Simulation summary

r²SCAN + harmonic transition-state theory gives C_i diffusion in Co1 Ti1 (Pm-3m) (under 1 bar each of CH4 and H2, as if the solution stayed dilute and no compound formed) (remark: not checked against measurements; run without spin, though r2SCAN and PBEsol would make the crystal ferromagnetic; the whole cell distorts at a saddle, so it may depend much on the cell's size; reaching this path from the most stable site may cost more; beyond the dilute limit, so only a formal value) a log10 permeability in atoms/(m·s) at 100 °C of 16.0, a log10 permeability in atoms/(m·s) at 400 °C of 21.7 and a log10 permeability in atoms/(m·s) at 800 °C of 24.6. PBEsol + harmonic transition-state theory on rescaled r²SCAN geometries and vibrations predicts that F_i diffusion in Al1 N1 Ti2 (P63/mmc) (in the fastest direction, within the (001) plane, under 1 bar of F2, as if the solution stayed dilute and no compound formed) (remark: not checked against measurements; one saddle of the network is mostly a move of host atoms, with an assumed prefactor; beyond the dilute limit, so only a formal value) has a log10 permeability in atoms/(m·s) at 100 °C of 35.4, a log10 permeability in atoms/(m·s) at 400 °C of 27.7 and a log10 permeability in atoms/(m·s) at 800 °C of 24.3. RPBE + harmonic transition-state theory on rescaled r²SCAN geometries and vibrations gives P_i diffusion in Si1 Ti1 (Pnma) (in the fastest direction, along [010], under 1 bar each of PH3 and H2, as if the solution stayed dilute and no compound formed) (remark: not checked against measurements) a log10 permeability in atoms/(m·s) at 100 °C of -35.3, a log10 permeability in atoms/(m·s) at 400 °C of -9.5 and a log10 permeability in atoms/(m·s) at 800 °C of 2.5. PBEsol + harmonic transition-state theory on rescaled r²SCAN geometries and vibrations gives H_i diffusion in Si2 Ta1 (P6222) (no tunneling, in the fastest direction, along [001], under 1 bar of H2, as if the solution stayed dilute and no compound formed) (remark: not checked against measurements) a log10 permeability in atoms/(m·s) at 100 °C of 1.5, a log10 permeability in atoms/(m·s) at 400 °C of 9.4 and a log10 permeability in atoms/(m·s) at 800 °C of 13.2. r²SCAN + harmonic transition-state theory gives S_i diffusion in Al3 Ti1 (I4/mmm) (in the fastest direction, within the (001) plane, under 1 bar each of H2S and H2, as if the solution stayed dilute and no compound formed) (remark: not checked against measurements; one saddle of the network is mostly a move of host atoms, with an assumed prefactor) a log10 permeability in atoms/(m·s) at 100 °C of -18.8, a log10 permeability in atoms/(m·s) at 400 °C of -1.8 and a log10 permeability in atoms/(m·s) at 800 °C of 6.2. PBEsol + harmonic transition-state theory on rescaled r²SCAN geometries and vibrations predicts that He migration by the interstitial mechanism in CoSi (P213) (under 1 bar of He, as if the solution stayed dilute and no compound formed) (remark: not checked against measurements) has a log10 permeability in atoms/(m·s) at 100 °C of -65.5, a log10 permeability in atoms/(m·s) at 400 °C of -29.3 and a log10 permeability in atoms/(m·s) at 800 °C of -12.5. r²SCAN + harmonic transition-state theory predicts that I_i diffusion in Ni1 Si1 (Pnma) (at rest I takes a site of Si and pushes that atom out, in the fastest direction, along [010], under 1 bar of I2, as if the solution stayed dilute and no compound formed) (remark: not checked against measurements; the lowest interstitial has a host atom off its site, which may take a high barrier to reach; the small cell strains the interstitial, raising its energy; the small cell strains the saddle, raising its energy; one saddle of the network is mostly a move of host atoms, with an assumed prefactor) has a log10 permeability in atoms/(m·s) at 100 °C of -106.3, a log10 permeability in atoms/(m·s) at 400 °C of -51.3 and a log10 permeability in atoms/(m·s) at 800 °C of -25.7. PBEsol + harmonic transition-state theory on rescaled r²SCAN geometries and vibrations gives Br migration by the interstitial mechanism in IrSi (Pnma) (at rest Br takes a site of Si and pushes that atom out, in the fastest direction, along [010], under 1 bar of Br2, as if the solution stayed dilute and no compound formed) (remark: not checked against measurements; the lowest interstitial has a host atom off its site, which may take a high barrier to reach; the small cell strains the interstitial, raising its energy; the small cell strains the saddle, raising its energy) a log10 permeability in atoms/(m·s) at 100 °C of -76.3, a log10 permeability in atoms/(m·s) at 400 °C of -34.6 and a log10 permeability in atoms/(m·s) at 800 °C of -15.1. r²SCAN + harmonic transition-state theory gives Br migration by the interstitial mechanism in RhSi (Pnma) (at rest Br takes a site of Si and pushes that atom out, in the fastest direction, along [010], under 1 bar each of HBr and H2, as if the solution stayed dilute and no compound formed) (remark: not checked against measurements; the lowest interstitial has a host atom off its site, which may take a high barrier to reach; the small cell strains the interstitial, raising its energy; the small cell strains the saddle, raising its energy; a lower path may have been missed) a log10 permeability in atoms/(m·s) at 100 °C of -95.1, a log10 permeability in atoms/(m·s) at 400 °C of -45.1 and a log10 permeability in atoms/(m·s) at 800 °C of -21.9. RPBE + harmonic transition-state theory on rescaled r²SCAN geometries and vibrations predicts that Cl_i diffusion in Al1 Ni3 (Pm-3m) (under 1 bar each of HCl and H2, as if the solution stayed dilute and no compound formed) (remark: not checked against measurements; run without spin, though r2SCAN would give the crystal moments; the small cell strains the interstitial, raising its energy; the small cell strains the saddle, raising its energy) has a log10 permeability in atoms/(m·s) at 100 °C of -64.0, a log10 permeability in atoms/(m·s) at 400 °C of -27.6 and a log10 permeability in atoms/(m·s) at 800 °C of -10.7.